- Hf2ZrNbN4 (No. 25), neutral Nb vacancy, 32-atom supercell, referenced to the pure elements: GGA-PBEsol formation energy 1.3 eV
- SrRu2IrGa4 (R-3m), neutral Sr vacancy, 32-atom cell, from the pure elements: HSE (remark: doubtful: it includes the strain energy of another functional's geometry) formation energy 3.5 eV
- Ba8La (I4/mmm), neutral Ba vacancy (next to 10 Ba and 2 La), 27-atom cell, La-rich: r²SCAN formation energy 0.9 eV
- D019 Mg3Y, neutral Mg on the Y site, 24-atom cell, Y-rich growth conditions: PET-OMAD-S (machine-learned potential) formation energy 0.9 eV
- Hg4SeTe3 (Pmn21), neutral Te vacancy (site 2 of 2), 32-atom cell, from the pure elements: r²SCAN (remark: doubtful: it includes the strain energy of another functional's geometry) formation energy 1.1 eV
- TiCu2Ge (No. 123), neutral B at an interstitial site, 32-atom supercell, referenced to the pure elements: SevenNet-l3i5 (machine-learned potential) formation energy -0.8 eV
- Lu2ScAlO6 (No. 146), neutral Lu vacancy (site 1 of 2), 40-atom supercell, referenced to the pure elements: mBEEF (remark: doubtful: it includes the strain energy of another functional's geometry) formation energy 13.9 eV
- ordered MoS0.25Te1.75 (No. 1), neutral Te vacancy (site 7 of 7), 24-atom supercell, referenced to the pure elements: r²SCAN+rVV10 formation energy 2.8 eV